{"compound": "Sn on Zn's site near the interface of amorphous Al2O3 on amorphous InGaZn4O7", "system": "0.3 Å into the amorphous Al2O3 from interface 2, at a site bonded to 3 O", "method": "HSE06", "remark": "one site in one model; a metastable level; this method missed its lab check; includes rebonding", "vertical charge transition level above the VBM of amorphous InGaZn₄O₇ (charge +1 → 0) [eV]": 2.79, "Franck-Condon relaxation energy in charge state 0 after the vertical transition from +1 [eV]": 1.10, "vertical charge transition level above the VBM of amorphous InGaZn₄O₇ (charge 0 → +1) [eV]": 0.56, "Franck-Condon relaxation energy in charge state +1 after the vertical transition from 0 [eV]": 1.13, "configuration coordinate displacement ΔQ for the +1/0 transition [amu^½ Å]": 4.0}
{"compound": "interstitial Ga near the interface of amorphous HfO2 on amorphous InGaZn4O7", "system": "0.1 Å into the amorphous HfO2 from interface 2, bonded to 5 O at charge +3, bonded to 5 O at charge +1", "method": "HSE06", "remark": "one site in one model; a metastable level; this method missed its lab check; includes rebonding", "vertical charge transition level above the VBM of amorphous InGaZn₄O₇ (charge +1 → +2) [eV]": 1.56, "Franck-Condon relaxation energy in charge state +2 after the vertical transition from +1 [eV]": 0.55, "configuration coordinate displacement ΔQ for the +2/+1 transition [amu^½ Å]": 15.4}